First-principles data

Pd3Mo (R-3m), +6.75% [1-100]/[11-20] shear strain by HSE06 → lowest q = 0 optical phonon frequency ν_opt (minus sign if imaginary) 64.78 cm^-1
RhAgTl2H6 (P-3m1) by PBEsol → cell volume per atom 13.2 Å³ per atom
GeTe2 (Pbcn), +2.25% [100]/[001] shear strain by vdW-DF3-opt2 (remark: without LO-TO splitting) → highest phonon wavenumber at q = 0 (without LO–TO splitting) 152 cm^-1
GaAlNa2Te4 (I-42m) by PBEsol → cell volume per atom 27.8 Å³ per atom